First-principles data

* Al3RhRu2 (P-3m1, no. 164): PET-OMAD-S (machine-learned potential) heat of formation -0.8 eV per atom